{"compound": "In2Ga3AsSb4", "space_group": "Imm2", "method": "PET-OMat-S (machine-learned potential)", "B_0 [GPa]": 42}
{"compound": "Ru3InSiGe", "space_group": "I4/mmm, tetragonal", "method": "PBEsol", "B_0 [GPa]": 219}